Relaxed structures from a DFT study of an O vacancy near the interface of SiO2 on the polar faces of 4H-SiC (model 3)

They can include metastable forms and reference structures, such as a clean host or a free molecule. Learned potentials proposed many of the starting structures, and made any amorphous part.

A periodic cell (C91H8O61Si119, charge +1, net moment 1 μB), relaxed in r2SCAN:
279
Lattice="11.0972 0 0 -0.4268 11.089 0 -0.2774 0.1456 26.3739" pbc="T T T"
C 4.124 4.506 0.584
C 3.275 7.494 0.602
C 0.039 0.056 0.739
C 8.031 0.792 0.664
C 5.031 1.529 0.688
C 1.961 2.188 0.741
C 10.13 3.015 0.719
C 7.136 3.767 0.671
C 1.155 5.225 0.735
C 6.312 6.713 0.748
C 5.51 9.647 0.667
C 9.299 5.971 0.786
C 0.335 8.176 0.786
C 8.511 8.988 0.814
C 2.417 10.413 0.834
Si 3.717 2.754 1.224
Si 9.773 1.267 1.269
Si 6.737 2.03 1.306
Si 0.726 3.5 1.328
Si 8.852 4.245 1.318
Si 5.854 4.986 1.298
Si 2.863 5.739 1.264
Si 8.032 7.208 1.338
Si 5.022 7.948 1.306
Si 4.189 10.889 1.277
Si -0.105 6.46 1.365
Si 2.023 8.668 1.383
Si 10.23 9.45 1.403
Si 7.176 10.189 1.366
Si 1.626 0.549 1.614
C 9.73 1.276 3.192
C 6.728 2.022 3.192
C 3.724 2.764 3.152
C 0.748 3.499 3.219
C 8.856 4.237 3.208
C 5.859 4.981 3.185
C 2.886 5.731 3.17
C -0.096 6.46 3.245
C 8.017 7.217 3.222
C 5.012 7.943 3.194
C 7.166 10.164 3.234
C 4.17 10.889 3.19
C 2.04 8.667 3.26
C 10.177 9.427 3.277
C 1.615 0.544 3.402
Si 6.302 0.299 3.845
Si 8.441 2.509 3.832
Si 5.438 3.256 3.814
Si 2.459 4 3.822
Si 7.578 5.475 3.832
Si 4.585 6.215 3.827
Si 6.726 8.433 3.846
Si 3.345 1.049 3.878
Si 0.312 1.793 3.901
Si 10.566 4.736 3.856
Si 1.611 6.943 3.869
Si 9.727 7.696 3.875
Si 3.744 9.171 3.859
Si 0.767 9.888 3.943
Si 8.88 10.653 3.869
C 6.302 0.292 5.737
C 8.438 2.509 5.73
C 5.444 3.254 5.713
C 2.464 3.998 5.726
C 10.574 4.737 5.749
C 7.58 5.473 5.727
C 4.589 6.214 5.723
C 6.724 8.426 5.738
C 3.331 1.043 5.765
C 0.322 1.785 5.78
C 1.613 6.948 5.759
C 9.721 7.693 5.765
C 3.742 9.172 5.752
C 0.762 9.899 5.814
C 8.87 10.646 5.76
Si 6.725 2.02 6.348
Si 5.868 4.981 6.346
Si 1.613 0.551 6.402
Si 9.714 1.282 6.381
Si 3.744 2.771 6.365
Si 0.759 3.511 6.381
Si 8.865 4.24 6.354
Si 2.89 5.718 6.372
Si -0.094 6.462 6.385
Si 8.009 7.198 6.365
Si 5.016 7.934 6.369
Si 2.043 8.667 6.407
Si 10.144 9.413 6.41
Si 7.158 10.147 6.369
Si 4.174 10.892 6.381
C 6.723 2.014 8.231
C 3.736 2.767 8.248
C 8.873 4.243 8.236
C 5.866 4.981 8.233
C 8.015 7.198 8.249
C 1.607 0.55 8.296
C 9.718 1.276 8.258
C 0.763 3.508 8.271
C 2.886 5.719 8.263
C -0.089 6.47 8.276
C 5.012 7.929 8.258
C 2.037 8.671 8.296
C 10.146 9.416 8.3
C 7.158 10.136 8.257
C 4.165 10.887 8.263
Si 7.158 3.748 8.836
Si 10.991 0.053 8.93
Si 8.01 0.778 8.863
Si 5.006 1.532 8.871
Si 2.043 2.278 8.917
Si 10.148 2.999 8.874
Si 4.156 4.483 8.884
Si 1.182 5.234 8.908
Si 9.3 5.974 8.879
Si 6.31 6.707 8.867
Si 3.309 7.434 8.918
Si 0.331 8.192 8.942
Si 8.444 8.911 8.919
Si 5.446 9.653 8.884
Si 2.46 10.398 8.915
C 8.003 0.764 10.738
C 7.162 3.748 10.702
C 6.317 6.709 10.748
C -0.113 0.06 10.843
C 4.995 1.529 10.758
C 2.045 2.283 10.829
C 10.149 2.987 10.756
C 4.148 4.482 10.78
C 1.176 5.235 10.809
C 9.316 5.977 10.765
C 3.299 7.428 10.83
C 8.454 8.9 10.835
C 5.443 9.645 10.771
C 2.455 10.402 10.812
C 0.336 8.205 10.864
Si 6.722 2.016 11.287
Si 8.88 4.24 11.313
Si 5.876 4.979 11.309
Si 1.607 0.554 11.441
Si 9.667 1.287 11.428
Si 0.74 3.51 11.412
Si 8.023 7.154 11.436
Si 5.023 7.914 11.391
Si 7.154 10.133 11.39
Si 4.172 10.886 11.393
Si 3.762 2.773 11.467
Si 2.874 5.694 11.464
Si -0.089 6.472 11.454
Si 2.049 8.693 11.486
Si 10.148 9.432 11.513
C 6.716 1.994 13.101
C 8.906 4.252 13.139
C 5.858 4.983 13.129
C 1.607 0.585 13.33
C 0.71 3.515 13.298
C 5.027 7.879 13.269
C 7.139 10.107 13.269
C 4.19 10.879 13.282
C 9.614 1.296 13.36
C 2.868 5.67 13.422
C -0.065 6.483 13.376
C 8.027 7.107 13.368
C 2.079 8.719 13.428
C 3.793 2.776 13.457
C 10.153 9.456 13.481
Si 6.323 0.33 13.778
Si 0.239 1.792 13.846
Si 6.74 8.349 13.847
Si 3.362 1.019 13.924
Si 8.284 2.65 13.865
Si 5.649 3.297 13.896
Si 10.515 4.758 13.884
Si 7.537 5.264 13.886
Si 4.632 6.137 13.857
Si 2.392 3.913 14.038
Si 1.649 6.984 13.996
Si 9.716 7.68 14.014
Si 3.852 9.157 13.965
Si 8.777 10.657 14.003
Si 0.801 9.988 14.065
C 7.166 3.727 15.117
O 6.442 0.547 15.4
O 0.099 1.868 15.464
O 10.223 4.84 15.528
O 4.833 5.937 15.478
H 9.709 7.643 15.499
O 6.698 8.244 15.477
O 3.42 0.829 15.554
O 1.776 7.149 15.642
O 4.211 9.132 15.609
O 8.457 10.668 15.644
O 2.054 3.652 15.685
O 0.998 10.233 15.723
H 7.172 3.717 16.203
Si 1.025 2.652 16.522
Si 5.541 8.737 16.495
Si 7.105 11.088 16.456
Si 2.377 0.166 16.59
Si 10.522 4.875 17.107
Si 4.719 6.037 17.071
Si 1.879 6.702 17.169
O 1.709 1.45 17.349
O 6.29 9.94 17.291
O 7.909 1.174 17.485
O 0.023 3.434 17.528
O 3.184 5.848 17.517
O 0.58 5.89 17.539
O 5.203 7.525 17.52
O 5.529 4.857 17.798
O 2.657 10.506 17.834
O 9.337 5.472 18.058
O 1.844 7.889 18.309
Si 7.602 1.645 18.973
O 7.059 3.168 19.014
Si 5.745 4.086 19.195
Si 2.651 10.523 19.438
Si 9.643 6.179 19.498
O 4.488 3.15 19.61
O 10.581 7.566 19.57
Si 0.943 8.214 19.581
O 6.513 0.68 19.715
O 8.988 1.583 19.809
O 3.917 9.601 19.856
O 1.27 9.734 19.985
O 3.089 0.913 20.091
O 8.218 6.646 20.068
O 5.992 5.197 20.346
O 10.455 5.089 20.387
O 5.905 7.838 20.565
Si 3.865 2.186 20.758
Si 6.795 6.51 20.826
Si 4.811 8.929 21.019
Si 6.267 0.598 21.328
Si 9.033 1.665 21.416
O 5.022 1.556 21.701
O 2.922 3.093 21.702
O 5.552 10.152 21.777
O 9.333 3.177 21.869
Si 10.331 4.431 21.864
O 10.136 0.661 22.017
O 7.597 1.193 22.017
O 2.554 5.734 22.02
O 3.74 8.14 21.968
O 7.112 6.33 22.401
Si 2.479 7.283 22.408
O 0.648 4.012 22.499
Si 2.239 4.22 22.62
O 9.676 5.577 22.772
O 8.736 9.642 23.256
Si 8.284 5.98 23.455
Si 9.502 11.06 23.461
O 1.973 7.654 23.903
O -0.122 11.009 24.116
O 2.741 4.213 24.159
O 8.676 7.281 24.303
Si 8.056 8.741 24.421
O 9.03 0.853 24.463
O 7.843 4.87 24.508
O 6.448 8.605 24.507
O 5.318 4.218 24.584
O 5.974 11.092 24.65
O 7.095 2.421 24.657
O 4.02 6.434 24.704
O 3.965 9.118 24.667
Si 3.932 4.847 25.099
Si 3.166 7.769 25.107
Si 7.589 0.996 25.191
Si 6.774 3.881 25.199
Si 5.396 9.674 25.192
Si 0.829 0.389 25.565
O 1.375 1.963 25.69
O 8.533 9.444 25.784
O 1.75 10.537 25.781
H 4.763 1.654 25.962
H 9.886 3.183 25.994
H 0.82 5.366 26.01
H 6.055 6.861 26.027
H 9.061 6.128 26.073
H 0.057 8.336 26.063

A periodic cell (C91H8O61Si119, charge +2), relaxed in r2SCAN:
279
Lattice="11.0972 0 0 -0.4268 11.089 0 -0.2774 0.1456 26.3739" pbc="T T T"
C 4.125 4.549 0.576
C 0.041 0.066 0.742
C 8.033 0.817 0.663
C 5.032 1.549 0.686
C 1.966 2.199 0.736
C 10.133 3.031 0.713
C 7.135 3.79 0.667
C 1.156 5.243 0.737
C 6.31 6.737 0.747
C 3.287 7.518 0.667
C 5.521 9.672 0.688
C 9.302 5.99 0.78
C 0.342 8.19 0.802
C 8.514 9.006 0.812
C 2.417 10.421 0.845
Si 3.716 2.766 1.227
Si 9.776 1.284 1.271
Si 6.74 2.05 1.31
Si 0.728 3.511 1.325
Si 8.857 4.263 1.317
Si 5.864 5.01 1.304
Si 2.853 5.751 1.289
Si 8.038 7.227 1.34
Si 5.047 7.977 1.341
Si 4.191 10.91 1.289
Si -0.105 6.474 1.374
Si 2.01 8.695 1.437
Si 10.231 9.463 1.413
Si 7.189 10.213 1.378
Si 1.625 0.566 1.618
C 3.729 2.779 3.148
C 9.735 1.287 3.19
C 6.731 2.036 3.191
C 0.753 3.508 3.215
C 8.859 4.248 3.204
C 5.862 4.995 3.183
C 2.89 5.741 3.178
C -0.093 6.469 3.249
C 8.021 7.229 3.221
C 5.02 7.957 3.211
C 7.173 10.178 3.24
C 4.173 10.902 3.194
C 2.042 8.678 3.289
C 10.18 9.437 3.282
C 1.619 0.553 3.403
Si 8.445 2.519 3.834
Si 5.443 3.268 3.817
Si 2.461 4.007 3.828
Si 7.584 5.486 3.834
Si 4.591 6.225 3.838
Si 6.307 0.312 3.85
Si 3.348 1.06 3.883
Si 0.315 1.803 3.904
Si 10.57 4.743 3.858
Si 1.61 6.95 3.884
Si 9.73 7.706 3.882
Si 6.737 8.446 3.858
Si 3.751 9.185 3.876
Si 8.886 10.666 3.877
Si 0.766 9.901 3.958
C 6.307 0.298 5.738
C 8.443 2.514 5.728
C 5.449 3.259 5.712
C 2.469 4.001 5.726
C 10.579 4.74 5.748
C 7.585 5.478 5.726
C 4.594 6.219 5.726
C 6.731 8.432 5.742
C 3.336 1.049 5.765
C 0.326 1.789 5.779
C 1.618 6.951 5.766
C 9.726 7.698 5.767
C 3.748 9.177 5.76
C 0.766 9.905 5.821
C 8.876 10.651 5.763
Si 5.875 4.985 6.348
Si 1.617 0.557 6.407
Si 9.719 1.286 6.385
Si 6.731 2.024 6.35
Si 3.749 2.774 6.368
Si 0.763 3.513 6.383
Si 8.87 4.242 6.355
Si 2.895 5.72 6.376
Si -0.091 6.464 6.389
Si 8.015 7.201 6.369
Si 5.024 7.938 6.374
Si 2.047 8.671 6.413
Si 10.148 9.417 6.416
Si 7.164 10.152 6.374
Si 4.18 10.898 6.386
C 6.729 2.013 8.232
C 3.742 2.764 8.247
C 8.878 4.24 8.234
C 5.873 4.979 8.231
C 8.02 7.197 8.25
C 1.613 0.549 8.297
C 9.724 1.274 8.259
C 0.769 3.505 8.269
C 2.892 5.716 8.262
C -0.085 6.468 8.275
C 5.019 7.927 8.259
C 2.043 8.669 8.296
C 10.151 9.415 8.302
C 7.164 10.135 8.259
C 4.171 10.886 8.264
Si 7.163 3.745 8.837
Si 10.997 0.051 8.932
Si 8.016 0.775 8.866
Si 5.013 1.529 8.873
Si 2.049 2.275 8.918
Si 10.154 2.996 8.875
Si 4.165 4.479 8.882
Si 1.187 5.229 8.904
Si 9.303 5.97 8.875
Si 6.315 6.704 8.869
Si 3.315 7.431 8.917
Si 0.336 8.189 8.94
Si 8.45 8.908 8.921
Si 5.453 9.65 8.886
Si 2.466 10.396 8.915
C 8.011 0.756 10.74
C 7.167 3.74 10.703
C 6.323 6.7 10.749
C 5.003 1.519 10.759
C 2.054 2.273 10.829
C 10.155 2.979 10.756
C 4.159 4.47 10.773
C 1.181 5.224 10.799
C 9.316 5.966 10.756
C 3.306 7.419 10.825
C 8.463 8.892 10.837
C 5.451 9.636 10.772
C 2.463 10.394 10.809
C -0.532 11.141 10.847
C 0.341 8.197 10.859
Si 6.729 2.007 11.289
Si 8.884 4.231 11.309
Si 5.882 4.971 11.312
Si 1.617 0.543 11.443
Si 9.674 1.279 11.431
Si 0.747 3.499 11.406
Si 2.883 5.679 11.444
Si -0.09 6.459 11.432
Si 8.029 7.144 11.433
Si 5.029 7.904 11.389
Si 7.162 10.124 11.391
Si 4.179 10.874 11.392
Si 3.771 2.763 11.465
Si 2.057 8.685 11.476
Si 10.157 9.424 11.514
C 6.723 1.981 13.103
C 8.909 4.237 13.136
C 5.862 4.973 13.136
C 1.621 0.567 13.336
C 0.719 3.496 13.294
C -0.072 6.461 13.34
C 5.034 7.863 13.269
C 7.149 10.094 13.27
C 4.197 10.86 13.28
C 9.623 1.284 13.365
C 2.875 5.646 13.387
C 8.036 7.095 13.365
C 2.086 8.699 13.418
C 3.803 2.763 13.455
C 10.165 9.444 13.491
Si 6.329 0.315 13.773
Si 0.252 1.773 13.845
Si 6.748 8.335 13.842
Si 3.378 1.005 13.92
Si 8.291 2.637 13.866
Si 5.656 3.284 13.899
Si 10.523 4.737 13.864
Si 7.545 5.253 13.886
Si 4.627 6.122 13.855
Si 1.643 6.949 13.919
Si 2.401 3.898 14.027
Si 9.726 7.662 14.002
Si 3.859 9.136 13.962
Si 8.785 10.645 14.007
Si 0.819 9.969 14.071
C 7.173 3.716 15.121
O 6.436 0.527 15.395
O 0.133 1.831 15.466
O 10.252 4.811 15.513
O 4.763 5.92 15.489
H 9.736 7.609 15.491
O 6.707 8.223 15.473
O 3.461 0.823 15.555
O 1.721 7.033 15.557
O 4.209 9.1 15.613
O 2.071 3.642 15.686
O 1.053 10.205 15.742
O 8.46 10.66 15.652
H 7.178 3.703 16.207
Si 1.056 2.62 16.518
Si 5.551 8.715 16.49
Si 7.098 11.074 16.452
Si 2.439 0.15 16.596
Si 10.521 4.816 17.09
Si 4.685 6.04 17.082
Si 1.817 6.668 17.081
O 6.292 9.921 17.289
O 1.747 1.424 17.355
O 7.876 1.165 17.485
O 0.041 3.39 17.525
O 5.237 7.503 17.523
O 0.556 5.852 17.566
O 3.148 5.957 17.579
O 5.431 4.818 17.812
O 2.733 10.511 17.864
O 9.3 5.388 18.015
O 1.642 8.036 17.994
Si 7.55 1.619 18.972
O 6.982 3.133 19.03
Si 0.608 8.446 19.084
Si 5.663 4.046 19.205
Si 9.563 6.135 19.431
O 10.423 7.608 19.397
Si 2.602 10.483 19.462
O 4.411 3.102 19.633
O 6.475 0.634 19.718
O 8.944 1.565 19.8
O 1.093 9.751 19.824
O 8.145 6.578 20.016
O 3.707 9.447 20.029
O 3.036 0.847 20.156
O 5.909 5.161 20.359
O 10.454 5.158 20.366
O 5.867 7.814 20.539
Si 3.825 2.131 20.793
Si 6.735 6.472 20.805
Si 4.761 8.843 21.108
Si 6.245 0.559 21.333
Si 9.002 1.679 21.403
O 5.002 1.517 21.717
O 2.883 3.023 21.755
O 9.294 3.212 21.803
Si 10.308 4.457 21.831
O 5.509 10.114 21.778
O 10.126 0.71 22.026
O 7.575 1.174 22.012
O 2.587 5.686 22.188
O 3.872 7.967 22.156
O 7.082 6.312 22.38
O 0.615 4.007 22.48
Si 2.204 4.149 22.664
O 9.66 5.598 22.746
Si 3.026 6.96 23.039
O 8.7 9.69 23.256
Si 8.269 5.994 23.431
Si 9.486 11.099 23.466
O 1.952 7.74 24.017
O -0.139 11.014 24.121
O 2.718 4.128 24.216
O 8.647 7.305 24.266
Si 8.039 8.767 24.413
O 9.023 0.912 24.462
O 7.859 4.879 24.496
O 3.857 6.473 24.503
O 6.426 8.621 24.513
O 5.33 4.342 24.572
O 7.032 2.445 24.656
O 3.958 9.179 24.726
O 5.982 11.113 24.654
Si 3.901 4.819 25.106
Si 7.582 1.036 25.192
Si 6.776 3.918 25.198
Si 5.415 9.708 25.224
Si 3.039 7.966 25.256
Si 0.828 0.37 25.571
O 1.405 1.934 25.693
O 8.526 9.456 25.78
O 1.739 10.486 25.79
H 4.765 1.663 25.961
H 9.887 3.196 25.988
H 0.821 5.39 26.012
H 6.054 6.895 26.024
H 9.07 6.15 26.066
H 0.069 8.355 26.078

A periodic cell (C91H8O61Si119), relaxed in r2SCAN:
279
Lattice="11.0972 0 0 -0.4268 11.089 0 -0.2774 0.1456 26.3739" pbc="T T T"
C 4.133 4.541 0.569
C 3.291 7.503 0.647
C 0.04 0.064 0.732
C 8.035 0.809 0.653
C 5.035 1.545 0.68
C 1.967 2.196 0.729
C 10.136 3.028 0.709
C 7.143 3.784 0.666
C 1.162 5.238 0.732
C 6.315 6.73 0.742
C 5.519 9.665 0.682
C 9.306 5.986 0.778
C 0.345 8.186 0.79
C 8.515 8.997 0.803
C 2.416 10.42 0.828
Si 3.72 2.765 1.216
Si 9.776 1.279 1.259
Si 6.746 2.044 1.299
Si 0.731 3.508 1.32
Si 8.86 4.259 1.312
Si 5.868 5.002 1.295
Si 2.862 5.745 1.278
Si 8.042 7.222 1.334
Si 5.046 7.969 1.327
Si 4.193 10.905 1.276
Si -0.1 6.47 1.365
Si 2.019 8.688 1.412
Si 10.232 9.46 1.399
Si 7.19 10.207 1.365
Si 1.626 0.56 1.604
C 3.734 2.778 3.142
C 9.739 1.286 3.183
C 6.736 2.034 3.184
C 0.758 3.507 3.211
C 8.866 4.247 3.201
C 5.868 4.993 3.178
C 2.896 5.739 3.172
C -0.086 6.468 3.243
C 8.026 7.227 3.216
C 5.025 7.954 3.202
C 7.178 10.176 3.232
C 4.177 10.9 3.186
C 2.049 8.677 3.272
C 10.186 9.436 3.272
C 1.625 0.553 3.392
Si 6.313 0.311 3.843
Si 8.45 2.518 3.829
Si 5.449 3.266 3.811
Si 2.468 4.007 3.824
Si 7.589 5.485 3.831
Si 4.598 6.224 3.833
Si 3.353 1.06 3.876
Si 0.321 1.802 3.897
Si 10.576 4.743 3.855
Si 1.618 6.95 3.875
Si 9.736 7.706 3.875
Si 6.742 8.445 3.851
Si 3.756 9.183 3.866
Si 0.773 9.9 3.947
Si 8.891 10.665 3.869
C 6.315 0.301 5.732
C 8.45 2.516 5.723
C 5.456 3.262 5.707
C 2.477 4.003 5.721
C 10.586 4.742 5.743
C 7.591 5.481 5.722
C 4.602 6.221 5.721
C 6.738 8.435 5.736
C 3.344 1.052 5.758
C 0.334 1.792 5.772
C 1.627 6.954 5.758
C 9.733 7.7 5.76
C 3.756 9.18 5.752
C 0.775 9.907 5.811
C 8.883 10.653 5.755
Si 5.882 4.988 6.349
Si 1.626 0.559 6.404
Si 9.728 1.29 6.382
Si 6.739 2.028 6.35
Si 3.757 2.777 6.368
Si 0.771 3.516 6.382
Si 8.877 4.245 6.354
Si 2.904 5.723 6.376
Si -0.082 6.467 6.387
Si 8.022 7.205 6.368
Si 5.031 7.941 6.373
Si 2.056 8.674 6.41
Si 10.157 9.42 6.412
Si 7.172 10.155 6.372
Si 4.188 10.901 6.384
C 6.738 2.022 8.229
C 3.753 2.771 8.244
C 8.886 4.246 8.23
C 5.881 4.985 8.23
C 8.028 7.203 8.244
C 1.625 0.555 8.29
C 9.734 1.281 8.252
C 0.779 3.511 8.263
C 2.903 5.721 8.259
C -0.074 6.474 8.268
C 5.029 7.933 8.255
C 2.055 8.675 8.29
C 10.162 9.421 8.294
C 7.174 10.142 8.253
C 4.183 10.892 8.259
Si 7.171 3.755 8.846
Si -0.089 0.058 8.932
Si 8.026 0.784 8.866
Si 5.023 1.535 8.879
Si 2.06 2.282 8.92
Si 10.164 3.004 8.876
Si 4.175 4.485 8.892
Si 1.198 5.235 8.907
Si 9.313 5.976 8.875
Si 6.324 6.709 8.874
Si 3.326 7.436 8.922
Si 0.348 8.197 8.942
Si 8.461 8.915 8.921
Si 5.463 9.656 8.89
Si 2.479 10.402 8.918
C 8.022 0.77 10.732
C 7.174 3.756 10.71
C 9.327 5.976 10.747
C 6.333 6.708 10.749
C -0.092 0.063 10.836
C 5.016 1.528 10.76
C 2.067 2.285 10.822
C 10.166 2.992 10.75
C 4.17 4.479 10.78
C 1.193 5.234 10.793
C 3.32 7.425 10.822
C 8.475 8.902 10.827
C 5.463 9.643 10.771
C 2.48 10.403 10.803
C 0.357 8.207 10.851
Si 6.741 2.02 11.297
Si 8.898 4.244 11.32
Si 5.886 4.987 11.34
Si 1.633 0.554 11.442
Si 9.689 1.292 11.43
Si 0.76 3.512 11.414
Si -0.079 6.469 11.436
Si 8.042 7.154 11.434
Si 5.04 7.911 11.403
Si 7.176 10.138 11.391
Si 4.194 10.883 11.407
Si 3.782 2.769 11.482
Si 2.892 5.689 11.465
Si 2.075 8.694 11.487
Si 10.171 9.434 11.515
C 6.738 2 13.104
C 8.924 4.254 13.143
C 5.86 4.997 13.169
C 1.64 0.579 13.314
C 9.64 1.301 13.345
C 0.733 3.509 13.288
C -0.066 6.474 13.32
C 8.05 7.108 13.348
C 5.051 7.874 13.275
C 7.169 10.115 13.257
C 4.221 10.873 13.29
C 2.876 5.658 13.392
C 2.111 8.711 13.409
C 3.817 2.767 13.462
C 10.181 9.457 13.469
Si 6.354 0.332 13.79
Si 0.273 1.782 13.838
Si 6.771 8.355 13.831
Si 3.389 1.005 13.95
Si 8.309 2.654 13.871
Si 5.668 3.297 13.915
Si 10.544 4.757 13.89
Si 7.558 5.27 13.898
Si 4.61 6.146 13.909
Si 1.638 6.966 13.947
Si 2.41 3.902 14.049
Si 9.741 7.676 14.001
Si 3.886 9.147 13.988
Si 8.811 10.664 14
Si 0.839 9.981 14.063
C 7.189 3.73 15.129
O 6.498 0.565 15.4
O 0.148 1.813 15.446
O 6.784 8.278 15.449
O 10.301 4.829 15.521
O 4.655 5.988 15.547
O 1.645 7.055 15.545
H 9.739 7.627 15.48
O 3.471 0.787 15.568
O 4.289 9.107 15.619
O 8.506 10.714 15.629
O 2.093 3.594 15.677
O 1.066 10.232 15.687
H 7.203 3.719 16.216
Si 1.063 2.587 16.527
Si 5.649 8.748 16.503
Si 7.172 11.124 16.472
Si 2.445 0.099 16.635
Si 10.619 4.828 17.12
Si 4.54 6.228 17.152
Si 1.601 7.009 17.157
O 6.363 9.97 17.285
O 1.767 1.403 17.35
O 7.936 1.215 17.503
O 0.018 3.334 17.499
O 0.781 5.695 17.543
O 5.452 7.519 17.522
O 3.092 6.65 17.669
O 0.942 8.307 17.74
O 5.041 4.886 17.893
O 2.733 10.445 17.867
O 9.403 5.401 18.015
O 6.775 3.161 18.84
Si -0.175 8.95 18.881
Si 7.491 1.716 18.952
Si 5.468 4.045 19.198
Si 9.645 6.096 19.491
Si 2.49 10.291 19.479
O 10.537 7.403 19.618
O 6.483 0.668 19.702
O 4.285 3.044 19.67
O 8.831 1.836 19.858
O 1.127 9.578 19.9
O 8.127 6.361 20.019
O 3.786 9.385 19.952
O 3.025 0.711 20.158
O 10.363 4.892 20.374
O 5.821 5.084 20.398
O 5.896 7.728 20.548
Si 3.748 1.999 20.792
Si 6.736 6.363 20.794
Si 4.779 8.781 21.044
Si 6.218 0.508 21.303
Si 8.926 1.715 21.453
O 4.969 1.446 21.714
O 5.536 10.052 21.736
O 2.83 2.894 21.806
Si 10.284 4.389 21.887
O 10.069 0.696 21.98
O 7.527 1.12 22.039
O 9.241 3.168 22.075
O 3.892 7.928 22.144
O 2.606 5.599 22.193
O 7.068 6.221 22.393
O 0.599 3.962 22.567
Si 2.193 4.069 22.672
O 9.698 5.606 22.766
Si 3.003 6.927 22.97
O 8.706 9.666 23.255
Si 8.285 5.964 23.413
Si 9.476 11.087 23.416
O 1.954 7.696 23.995
O -0.151 11.035 24.098
O 2.741 4.077 24.231
O 8.619 7.278 24.276
Si 8.04 8.748 24.401
O 9.019 0.877 24.454
O 7.907 4.859 24.519
O 3.856 6.45 24.493
O 6.426 8.617 24.523
O 5.356 4.352 24.58
O 7.028 2.433 24.663
O 3.95 9.158 24.731
O 5.962 11.109 24.66
Si 3.912 4.805 25.087
Si 7.581 1.019 25.171
Si 6.8 3.916 25.189
Si 3.059 7.904 25.214
Si 5.404 9.696 25.21
Si 0.815 0.38 25.544
O 1.389 1.945 25.689
O 8.534 9.435 25.775
O 1.732 10.507 25.777
H 4.771 1.661 25.955
H 9.89 3.198 25.985
H 0.827 5.382 26.007
H 6.063 6.887 26.019
H 9.068 6.147 26.063
H 0.07 8.348 26.066
